DFT results

[r2SCAN+rVV10] native oxide of Co metal (wurtzite CoO(0001) model, 5.7 bridging OH groups per nm²), dicarbonyl(cyclopentadienyl)(ethyl)ruthenium adsorbed, 1.40 nm² supercell: shortest distance from the molecule's H to the surface's Co = 2.33 Å, sum of the Bader net atomic charges over the adsorbed molecule = -0.04 e
[r2SCAN+rVV10] Co(0001) (clean surface), H2 adsorbed on a full inhibitor layer of ethanol (bound by EtOH → C2H5O* + ½ H2; 5.4 per nm²), 1.47 nm² supercell (remark: a bond of the adsorbed molecule is much longer than in the gas): shortest distance from the molecule's H to the surface's Co = 1.59 Å, Δd/d_0 of the molecule's most elongated H-H bond upon adsorption = 21 %, sum of the Bader net atomic charges over the adsorbed molecule = -0.12 e